| formula | space group | system | method | remark | result |
|---|---|---|---|---|---|
| HfZrO4 | Pc | Cu_Hf, polar orthorhombic phase, Hf and Zr in alternate (001) planes, charge 0, spin 3/2, about C1 symmetry, nucleus: Cu with 6 O at 1.96 to 2.17 Å, part of the defect and with the most spin | PBEsol on HSE06 geometries | transition-metal guests' couplings missed their lab check; a lower, rearranged state exists; much of the isotropic part may be the PAW potential's error; the orbital term is left out, and may be large | isotropic hyperfine coupling constant a_iso for ⁶³Cu -132 MHz |
| monoclinic ZrO2 | - | Cu_Zr, charge +2, spin 3/2, about C1 symmetry, nucleus: Cu with 4 O at 1.80 to 1.84 Å, part of the defect, 1.84 Å from the atom with the most spin | r2SCAN on HSE06 geometries | transition-metal guests' couplings missed their lab check; a lower, rearranged state exists; the ground state is unsure | isotropic hyperfine coupling constant a_iso for ⁶³Cu -33.3 MHz; anisotropic part (A∥ − A_iso)/2 of the ⁶³Cu hyperfine interaction 7.48 MHz |
| alpha-Al2O3 | R-3c | interstitial Cu, charge +3, spin 1, about S6 symmetry, nucleus: Cu with 6 O at 1.92 Å, part of the defect and with the most spin | hybrid DFT (HSE06) | transition-metal guests' couplings missed their lab check; much of the isotropic part may be the PAW potential's error; the orbital term is left out, and may be large | isotropic hyperfine coupling constant a_iso for ⁶³Cu -295 MHz |
| wurtzite ZnO | P63mc | N_O–Cu_Zn pair, charge +2, spin 1, about Cs symmetry, nucleus: Cu with 2 O at 1.85 Å and 1 N at 1.87 Å, part of the defect, 1.87 Å from the atom with the most spin | hybrid DFT (HSE06) | transition-metal guests' couplings missed their lab check; much of the isotropic part may be the PAW potential's error; the orbital term is left out, and may be large | isotropic hyperfine coupling constant a_iso for ⁶³Cu -247 MHz |
| 4H-SiC | P63mc | Cu on Si's site, 4H polytype, charge 0, spin 3/2, on the hexagonal site of Si, about C3v symmetry, nucleus: Cu with 4 C at 2.01 to 2.02 Å, part of the defect and with the most spin | hybrid DFT (HSE06) | transition-metal guests' couplings missed their lab check; much of the isotropic part may be the PAW potential's error; the orbital term is left out, and may be large | isotropic hyperfine coupling constant a_iso for ⁶³Cu -159 MHz |
| quartz (SiO2) | P3221 | Cu_i–Al_Si pair, charge -1, spin 1/2, about C2 symmetry, nucleus: Cu with 2 O at 2.07 Å and 1 Si at 2.30 Å, part of the defect and with the most spin | r2SCAN on HSE06 geometries | transition-metal guests' couplings missed their lab check; this charge is never the stable one; much of the isotropic part may be the PAW potential's error; the orbital term is left out, and may be large | isotropic hyperfine coupling constant a_iso for ⁶³Cu 3395 MHz |
| sinoite (Si2N2O) | - | Cu_Si, charge +1, spin 2, about C1 symmetry, nucleus: Cu with 1 O at 1.78 Å and 3 N at 1.85 to 1.97 Å, part of the defect and with the most spin | r2SCAN on HSE06 geometries | transition-metal guests' couplings missed their lab check; much of the isotropic part may be the PAW potential's error; the orbital term is left out, and may be large | isotropic hyperfine coupling constant a_iso for ⁶³Cu -128 MHz |
| bixbyite In2O3 | Ia-3 | Cu_In, charge 0, spin 1, on the In site with 6 O at a mean 2.18 Å, about S6 symmetry, nucleus: Cu with 6 O at 2.05 to 2.06 Å, part of the defect and with the most spin | hybrid DFT (HSE06) | transition-metal guests' couplings missed their lab check; much of the isotropic part may be the PAW potential's error; the orbital term is left out, and may be large | isotropic hyperfine coupling constant a_iso for ⁶³Cu -301 MHz |